First-principles data

optB88-vdW//r2SCAN+rVV10 run on bare W(110), reaction HfCp2Me2 → C12H15Hf* + H* (by C-H scission; HfCp2Me2 = bis(cyclopentadienyl)dimethylhafnium), 1.13 nm² cell (remark: not checked against measurements; other bonds change too) finished: reaction energy with the products still adsorbed and the surface annealed, referenced to the separated reactants = -3.81 eV
rev-vdW-DF2 run on the reaction RuH(PF2)2* → Ru(PF2)2* + H* on Ru(0001) (remark: this method puts whole depositions too far uphill) finished: reaction energy with each species adsorbed separately = -0.19 eV
GGA-PBEsol run on 3C-SiC (space group F-43m), Na on C's site, charge +3, Na relaxed off the site (remark: from a small supercell, whose images affect the defect strongly; rough, as a distortion around the defect is nearly unstable) finished: k_stretch(Na–Si) for the 3 nearest Si neighbouring Na or its starting site = 7.5 eV/Å², k_stretch(Na–C) for the 2 nearest C neighbouring Na or its starting site = 1.9 eV/Å², radial force constant for the 3rd shortest Na–C contact (counting C atoms neighbouring Na or its unrelaxed site) = 1.7 eV/Å², Na–Si stretching force constant for the 4th nearest Si among the neighbors of Na and of its initial site = 1.8 eV/Å²
r2SCAN on r2SCAN+rVV10 geometries run on non-crystalline InGaZnO4 carrying 6.9 OH per nm² of surface, intact adsorbed MgCp2, coverage 0.86 × 10¹⁴ cm⁻² (remark: one small patch, and a learned potential made the glass; the surface is metastable, as it has a lower form; partly dissociated, with a bond stretched by over 18%; a bond of the surface opens) finished: vacuum level (VL) shift due to the adsorbate, referenced to the adsorbate-free surface = 0.38 eV
transition-state theory on optB88-vdW//r2SCAN+rVV10 run on a-Si3N4 slab terminated by NH2 (4.3 nm⁻²) and NH (4.3 nm⁻²), reaction Mo(CO)6 → MoC6O6(NH2)* (in which the surface's Si-N bond parts, with what it took from the surface in brackets) at a full inhibitor layer of 2,2,6,6-tetramethyl-3,5-heptanedione (enol) (bound by Hthd + NH2* → C11H19O2* + NH3; 1.7 per nm²), less one molecule per cell,, 1.16 nm² surface unit cell, gas-phase pressure of 10 Pa (remark: not checked against measurements; its edge-sharing tetrahedra may be unusually reactive; one patch of a glass that a learned potential made; the reference layer relaxed to a lower form; the slab has a lower form; with estimated vibrations) finished: log10[k(250 °C)/s⁻¹] for the adsorbed precursor state reacting = -2.8
LDA run on perovskite-phase SrTiO3 with Hf occupying 1 of the Ti sites in 4 formula units, epitaxial (110) film, -2% in-plane biaxial strain, P1 symmetry, axes a_pc ≤ b_pc (remark: the same calculation in PBEsol on the r2SCAN+rVV10 structure missed its lab check; for one orientation of the dopants) finished: high-frequency dielectric constant along a = 5.68, ε_∞ along b = 5.71, optical-frequency dielectric constant for E ∥ c = 5.75
PBEsol on rescaled r2SCAN geometries run on TiSi2 (space group Cmcm) (remark: not checked against measurements) finished: bulk ballistic conductance per unit area along [1-10] at 300 K = 0.252 ×10¹⁵ S/m²
rev-vdW-DF2 run on *BH3 → *BH2 + *H over Ir(111) (remark: the saddle is mainly another motion than the bond's breaking; further bonds break past the saddle) finished: B-H bond length in the transition state (breaking bond) = 1.39 Å, imaginary frequency of the transition state (magnitude, rigid slab) = 465 1/cm, Q_ads^TS (Bader, net) = 0.02 e, ZPE correction to E_a,fwd = -0.02 eV
harmonic transition-state theory on RPBE//rev-vdW-DF2 run on H atom transfer from adsorbed HCHO to the Si-terminated TaSi2(10-12) surface, leaving HCO* (remark: the surface itself rearranges) finished: log10 of the rate constant of the forward reaction in s⁻¹ at 200 °C = 2.9, log10 of the rate constant of the forward reaction in s⁻¹ at 300 °C = 4.7, log10 of the rate constant of the forward reaction in s⁻¹ at 400 °C = 6.0, log10 of the reverse rate constant in s⁻¹ at 300 °C, per site at unit coverages = 7.8, log10 of the fraction of gas-phase collisions with the surface that lead to reaction at 300 °C = -3.7
HSE run on monoclinic HfO2 (space group P21/c), C on O's site, charge +3, spin 1/2, on the O site with 3 Hf at a mean 2.08 Å, about C1 symmetry, nucleus: C with 2 O at 1.38 to 1.40 Å and 3 Hf at 2.31 to 2.63 Å, part of the defect and with the most spin finished: smallest-magnitude principal value of the ¹³C hyperfine tensor = 32.6 MHz, middle principal component of the carbon-13 HFC tensor (ordered by magnitude) = 34.9 MHz, ¹³C hyperfine tensor eigenvalue with the largest absolute value = 213 MHz, core polarisation term of the ¹³C isotropic HFCC = -66.4 MHz
harmonic transition-state theory on optB88-vdW//rev-vdW-DF2 run on CH3NH* → CH3* + NH* on the Sc/Si-terminated ScSi(010) surface (lattice parameters c < a < b) (remark: the same calculation in rev-vdW-DF2 missed its lab check on barriers) finished: log10 of the rate constant of the forward reaction in s⁻¹ at 200 °C = -4.7, log10 of the rate constant of the forward reaction in s⁻¹ at 300 °C = -1.4, log10 of the rate constant of the forward reaction in s⁻¹ at 400 °C = 0.8
vdW-DF2 run on SiH2(NEt2)2 adsorbed on bare Cu(111), molecularly adsorbed at 0.67 per nm² (remark: the same calculation in r2SCAN+rVV10 missed its lab check) finished: adsorption energy E_ads (negative = exothermic) = -0.66 eV